## WCoSi4 in P4/mmm
GGA-PBEsol results
V/N: 14 Å³/atom